Compound & Space group & Case & Theory & Remark & Maximum zone-center phonon frequency (no LO-TO splitting) [cm⁻¹] \\
\hline
RhCu$_3$ & Cmmm & -1.5% biaxial strain in the (001) plane & PBEsol & without LO-TO splitting & 291 \\
α-zirconium & P6$_3$/mmc & +3% biaxial strain in the (10-10) plane, other dimensions held & PBE & without LO-TO splitting & 115 \\
HfNi$_2$ & Fd$\bar{3}$m & on the lattice of HfZn2 & r2SCAN & without LO-TO splitting & 235 \\
ordered Ge$_{0.375}$Si$_{0.625}$ & Cm & +1.5% uniaxial strain along [100] & r2SCAN & without LO-TO splitting & 494 \\
ordered Sn$_{0.5}$Ge$_{0.5}$S$_2$ & P$\bar{3}$m1 & - & LDA & without LO-TO splitting & 381 \\
Ru$_3$Ge$_2$ & P$\bar{6}$m2 & - & PET-OMat-S (machine-learned potential) & without LO-TO splitting & 297 \\
ordered In$_{0.5}$Al$_{0.5}$Sb & P3m1 & +0.75% uniaxial strain along [11-20] & r2SCAN & without LO-TO splitting & 309 \\
Al2B2N2AsP & P-6m2 & +2.4% shear strain between [11-20] and [0001] & PBE+D3(BJ) & without LO-TO splitting & 1011 \\
CsBiO$_2$ & R$\bar{3}$m & - & MACE-MPA-0 (machine-learned potential) & without LO-TO splitting & 337 \\
Zn$_6$SeS$_2$Te$_3$ & P31m & +1.6% biaxial strain in the (0001) plane, other dimensions held & PBEsol & without LO-TO splitting & 290 \\
ScTeCl & - & nanosheet, +3% biaxial strain in its plane & PBE & without LO-TO splitting & 271 \\
PdCd$_3$ & Pm$\bar{3}$m & - & vdW-DF2 & without LO-TO splitting & 142 \\
Ta2NbAl9 & C2/m & - & MACE-MPA-0 (machine-learned potential) & without LO-TO splitting & 380 \\
IrCo$_3$Si$_4$ & R3 & - & MACE-MPA-0 (machine-learned potential) & without LO-TO splitting & 415 \\
CaPbAl$_4$Te$_8$ & P422 & - & PET-MAD-S 1.6 (machine-learned potential) & without LO-TO splitting & 364 \\
Li$_2$ZrWO$_6$ & R3 & - & PET-OMat-S+D3(BJ) (machine-learned potential) & without LO-TO splitting & 865 \\